GGA-PBE predicts that TiWCN (P3m1, no. 156) (ε = -3% along [0001], all other strain components zero) has an electronic density of states near the Fermi level (within about 0.2 eV) of 0.415 states/eV per atom, an average electron speed at the Fermi level of 2.395 10⁵ m/s, a spin polarization near the Fermi level of -0.02 % and a maximum local spin moment of 0.331 Bohr magnetons. HSE06@PBE gives a sheet of W2MoTe2SSe3 (-1.5% biaxial strain in its plane) a computed lowest direct bandgap of 1.975 eV. PBE+D3(BJ) gives CaHfO2I2 (P4mm) (at 2 GPa) an atomic volume of 20.7 A^3/atom. r2SCAN+rVV10 predicts that VMoS3Se (P3m1) (on the lattice of TaMoS3Se) has a net spin moment of 0.16 Bohr magnetons per atom.